First-principles data

crystal, symmetry, functional, mean bond length between the Ta site and its 2 nearest neighbours [Å]
TaSi4C3Ge2, Cm, r2SCAN, 2.097